At the binary-encounter-Bethe (BEB) theory on G0W0 levels//ωB97X-D3(BJ) level, gaseous TiOCl (name: chlorooxotitanium) (remark: not checked against measurements) shows a Maxwell-averaged electron ionisation rate coefficient ⟨σv⟩ at Te = 2 eV of 2.7e-16 m³/s, a Maxwell-averaged electron ionisation rate coefficient ⟨σv⟩ at Te = 3 eV of 2.2e-15 m³/s, a Maxwell-averaged electron ionisation rate coefficient ⟨σv⟩ at Te = 5 eV of 1.4e-14 m³/s and a Maxwell-averaged electron ionisation rate coefficient ⟨σv⟩ at Te = 10 eV of 6.8e-14 m³/s.

At the r²SCAN+rVV10 level, the reaction Zn-O + H2 → Zn-H + H-O of one molecule with one Zn-O bond in Zn2SiO4 in the amorphous state (one scissile bond of 3.36 Å picked for a low-energy TS, attacked Zn centre bearing 3 O, departing O bearing 1 Si and 2 Zn at 65°, 113° and 139° to the scissile bond) (remark: this method missed its lab check on reaction energies; a learned potential made the glass; other bonds change too; the search is unsure in glasses with a metal; reducing the cations instead may be far more favourable; the attacked bond doesn't fully break; counted from a lower form of the glass) shows a ΔGr (T = 25 °C, pi = 1 bar for every gas) of -0.06 eV, a ΔGr (T = 400 °C, pi = 1 bar for every gas) of 0.45 eV and a ΔGr (T = 900 °C, pi = 1 bar for every gas) of 1.14 eV.

According to r²SCAN-D4//ωB97X-D3(BJ), the gas-phase protolysis Cu(dmap)2 + CH3CH(CH3)OH → Cu(CH3CH(CH3)O)(dmap) + Hdmap (Hdmap: 1-dimethylamino-2-propanol, dmap: 1-dimethylamino-2-propoxide) (remark: the same calculation in ωB97M-V missed its lab check on transition metals' reaction enthalpies) has a ΔH_rxn at 298 K of 83.1 kJ mol⁻¹.

At the r2SCAN level, a Ga atom (bonded to 4 O; 3.64 Å from the defect) at an O vacancy holding two H (charge 0; as two H on metals; the missing O was bonded to 3 Ga; nearest metals Ga at 1.8 Å, Ga at 2.1 Å, Ga at 2.2 Å, Zn at 3.4 Å and Ga at 3.5 Å) in non-crystalline Ga-Zn oxide of metal composition Ga:Zn = 2:1 (remark: not checked against measurements; a learned potential made the glass; with the core hole its sign may differ) shows a Ga 1s BE shift (initial state only) vs. mean Ga BE of the defect-free film of -0.22 eV and a Ga 1s BE shift (initial state only, same atom, defective minus pristine) of 0.04 eV.

At the r²SCAN+rVV10 level, a freestanding ZrO2 membrane with (010) faces and 6 cation layers, derived from the polar oIII polymorph (Pca2_1) (polar axis c, 2×1 cell, bare, 1 Ti for Zr per 54 Å² cell, dopants in the middle layers) (remark: not checked against measurements) shows a solution energy with chemical potentials set by rutile TiO2 and m-ZrO2 of -0.009 eV per Ti and a magnitude of the change in the vacuum-level step ΔE_vac due to doping of 0.19 eV.

At the r²SCAN with HSE06 band edges + a polaron self-interaction correction level, Ag replacing Pb (AgPb) in tetragonal TiPbO3 (remark: a charge may not be stable; this method missed its lab check on levels) shows a zero-phonon energy for electron capture at a centre of charge 0 of 2.52 eV, a dFC (electron capture, initial charge state 0) of 1.47 eV, an average phonon energy for electron capture in charge state 0 of 44 meV, a lower bound on the Huang–Rhys factor S for electron capture in charge state 0 of 33.2, a classical barrier for nonradiative electron capture in the 0 charge state of 0.19 eV and an emission FWHM at room temperature for electron capture in charge state 0 of 0.72 eV.

At the r2SCAN level, a Ga vacancy near the interface of HfO2 on GaAs(110) (3.3 Å into the GaAs from interface 2, the lower (110) face of GaAs against HfO2, at a site bonded to 4 As, Fermi level at the VBM of GaAs, against α-Ga) (remark: one site in one model; not checked against measurements) shows a defect formation energy E_f for q = 0 of 3.56 eV, a defect formation energy E_f for q = -2 of 3.57 eV and a defect formation energy E_f for q = -3 of 4.05 eV.

At the optB88-vdW//rev-vdW-DF2 level, the dissociation of Mo(NH3)P(PF3)2* into Mo(NH3)P(PF3)* and PF3* on Mo/N-terminated β-Mo2N(001) (remark: the same calculation in rev-vdW-DF2 missed its lab check; only an estimate, as no saddle converged) shows an Ea from the adsorbed reactant of 1.11 eV.

According to HSE06-D3(BJ)//r²SCAN+rVV10 with a CCSD(T) cluster correction, the reaction O-Si(SiCl3)Cl2* + glycol → O-Si(SiCl3)Cl(OCH2CH2OH)* + HCl (co-reactant's ligand exchange; following O-H* + Si2Cl6 → O-Si(SiCl3)Cl2* + HCl; the grafted Si is bonded to one O of the surface; SiCl3 = trichlorosilyl) on α-cristobalite SiO2(101) with 4.9 single silanols per nm² (1.63 nm² cell) (remark: r2SCAN+rVV10 missed its lab check on barriers; a higher saddle may lie on the way) has an E_act (adsorbed reactants → TS) of 0.76 eV, a transition-state energy relative to the separated reactants of -0.23 eV, a reverse barrier from the adsorbed products of 0.64 eV and an overall energy barrier including desorption (largest rise from any state to a subsequent one) of 0.76 eV.

According to r²SCAN-D4//ωB97X-D3(BJ), the prereaction complex for the ligand exchange TaH2Cl3(g) + BH3(g) → TaH3Cl2(g) + BH2Cl(g) (multiplicity = 1) (remark: not checked against measurements) has an enthalpy at 298 K with respect to the infinitely separated reactants of -184.8 kJ mol⁻¹.

At the r²SCAN ΔSCF on r²SCAN+rVV10 geometries level, an O atom (in C6H15O3Si; bonded to C and Si; one of 2 alike) of reacted Si(OEt)4 (split into C6H15O3Si (on Hf and O) and C2H5O (on Hf)) on monoclinic HfO2 with a fluorinated (001) face carrying bridging fluorine at an areal density of 7.6 nm⁻² (areal coverage of 0.95 per square nanometer) (remark: not checked against measurements; one of several forms of this termination; the surface is metastable, as it has a lower form; other products may be lower) shows an O 1s binding energy minus that of O attached to C and Si in gas-phase Si(OC2H5)4 of 0.38 eV, an initial-state part of the O 1s shift (relative to O bonded to C and Si in gaseous Si(OEt)4) of 1.32 eV and a final-state (screening) part of the O 1s shift (relative to O bonded to C and Si in gaseous Si(OEt)4) of -0.94 eV.

According to transition-state theory on r²SCAN+rVV10, an isolated Ga adatom on H-terminated Si(100)-(2×1) (one H per dimer atom) (remark: this method missed its lab check on barriers; only a scale, as the barrier is under 3 kT) has a site-to-site jump frequency per path along the easiest direction at 250 °C of 1.1e+11 s⁻¹ and a site-to-site jump frequency per path along the easiest direction at 400 °C of 2.1e+11 s⁻¹.